Simulation summary

## orthorhombic Ni$_6$In$_2$BiSb (space group Pmm2), (100) in-plane biaxial strain of -0.5%
PET-OMat-S (machine-learned potential) results
elastic strain energy: 0.420 meV atom⁻¹
⟨σ$_∥$⟩ (tension positive): -0.847 GPa

## trigonal ordered ZnSe$_{0.5}$Te$_{0.5}$ (space group P3m1), +1.5% shear deformation between [11$\bar{2}$0] and [1$\bar{1}$00]
Stillinger-Weber (force field) results
elastic strain energy: 0.629 meV atom⁻¹
shear component of the stress tensor: 0.506 GPa